Calculated properties

## wurtzite Al<sub>0.67</sub>Sc<sub>0.33</sub>N(0001) capacitor with short-circuited Pt(111) electrodes, 8 cation planes thick, ordered alloy with zigzag chains of the rarer cation, fcc Pt strained to fit the film, single domain, with 1 N added for each outermost cation at its top interface, polarized away from the top interface
LDA on r²SCAN+rVV10 geometries results
remark: not checked against measurements; an interface reacted; includes any change in the interface's reconstruction
nitrogen addition energy measured from the stoichiometric interface, with an uncorrected N<sub>2</sub> reference at 0 K: 1.11 eV per N added

## shorted metal-ferroelectric-metal structure of Pca2_1 Hf<sub>0.5</sub>Zr<sub>0.5</sub>O<sub>2</sub>(001) with Ti-terminated TiN(111) as top and bottom electrodes, single-domain ordered alloy with 8 cation layers, abrupt contacts to rock-salt TiN strained to the film's lattice, zero of polarization at cubic fluorite, polarized toward the top contact, where 1/2 N is added per outermost cation
r²SCAN+rVV10 results
remark: not checked against measurements; the reference film became distorted at an interface; includes any change in the interface's reconstruction
nitrogen addition energy measured from the stoichiometric interface, with an uncorrected N<sub>2</sub> reference at 0 K: -3.80 eV per N added

## a shorted capacitor of polar (Pca21) Hf0.5Zr0.5O2 (111) between Ru(0001) electrodes, 6 cation planes thick, ordered alloy, hcp Ru strained to fit the film, abrupt single-domain model, polarization counted from cubic fluorite, with 1/2 N added for each outermost cation at its top interface, polarized away from the top interface
PBEsol on r²SCAN+rVV10 geometries results
remark: not checked against measurements; includes any change in the interface's reconstruction
nitrogen addition energy measured from the stoichiometric interface, with an uncorrected N<sub>2</sub> reference at 0 K: -0.46 eV per N added